DFT results

compound, space group, measured, method, result
Tl3PO3S, "R-3, No. 148", -, G0W0 with spin-orbit coupling, calculated band gap 2.91 eV
TcBe2, Fd-3m, -, isotropic Eliashberg theory in PBEsol, isotropic Eliashberg Tc 1.3 K
KMoO3F, "P-6m2, No. 187", -, HSE06, high-frequency dielectric constant 2.03; lowest Γ-point optical vibrational wavenumber -126 1/cm; highest zone-centre phonon wavenumber with the longitudinal-optical (LO) correction 988 1/cm
Cs2YInCl6, "Fm-3m, No. 225", -, HSE06, calculated min. direct gap 3.96 eV
CaPb3Br8, "Pm-3m, No. 221", -, r2SCAN, high-frequency dielectric constant 4.71
CaBe2BN3, "Amm2, No. 38", -, r2SCAN+rVV10, ρ_calc 2.30 g/cm³; ΔE vs. competing phases 133 meV per atom; energy of cohesion 5.59 eV per atom
BaTlSn, "P3m1, No. 156", -, r2SCAN, intrinsic resistivity at 300 K 87.5 μΩ cm
Rb5Na7Lu4F24, P2, -, r2SCAN, volume 15.9 Å³/atom
Sr3As11P3, P21, -, r2SCAN+rVV10, ΔEf -0.50 eV per atom
Li2Zn2SiTe5, C2, -, r2SCAN, electron density-of-states effective mass 2.35 m0; smallest principal value of the conduction-band effective mass tensor 0.91 m0; heaviest principal electron mass 1.87 m0; energy separation to the next conduction band at the CBM 0.91 eV; hole density-of-states effective mass 0.87 m0; smallest principal effective mass of holes 0.30 m0
YPt2B2C, "I4/mmm, No. 139", -, linear response in PBEsol, electron-phonon coupling constant 1.19
KAlSi2O6, "P1, No. 1", "KAlSi2O6 (leucite, I41/a): refractive index = 1.508 (at 589 nm, mean index); KAlSi2O6 (leucite, tetragonal, I41/a): size of the birefringence = 0.001 (at 589 nm, uniaxial positive)", "r2SCAN, of the electrons alone, at long wavelengths", refractive index (RI) 1.492; birefringence Δn 0.009